First-principles data

| Compound | Symmetry | Method | Result |
|---|---|---|---|
| V2SSe2Te | P3m1 | rVV10 | net moment 0.33 μB/atom |
| Br1 K2 O1 Rb1 | No. 123 | AM05 | theoretical smallest direct gap 0.781 eV |